DFT results

Task: estimate the r2SCAN+rVV10 result for NbCl4 in C2/m.
Answer: energy above the hull (EAH) 0.0 meV per atom, cohesive energy per atom 4.02 eV/atom and crystal density 3.21 g/cc
As measured, it has a density of 3.14 g/cm³.